Within r2SCAN+rVV10, Rb₆Au₂H₃Br (C2/m, no. 12) is found to have a field gradient Vzz (Au) of 22.0 ×10²¹ V/m², a field gradient's asymmetry (Au) of 0.22, a quadrupole coupling size (Au) of 291 MHz and a highest NQR line (Au) of 147 MHz.

Ba₈PdIn₂ (C2/m, no. 12) was studied in r2SCAN, where its field gradient Vzz (Pd) equals -0.88 ×10²¹ V/m², its field gradient's asymmetry (Pd) equals 0.28, its quadrupole coupling size (Pd) equals 14.1 MHz, its highest NQR line (Pd) equals 4.16 MHz, its field gradient Vzz (In) equals 5.74 ×10²¹ V/m² and its field gradient's asymmetry (In) equals 0.99.

Within r2SCAN, MgIrAs (Pnma, no. 62) is found to have a field gradient Vzz (Ir) of 14.5 ×10²¹ V/m² and a field gradient's asymmetry (Ir) of 0.78.

Within r2SCAN+rVV10, HgS₂O₆F₂ (P3̄, no. 147) is found to have a field gradient Vzz (Hg) of -2.67 ×10²¹ V/m², a field gradient's asymmetry (Hg) of 0.00, a quadrupole coupling size (Hg) of 25.0 MHz and a highest NQR line (Hg) of 12.5 MHz.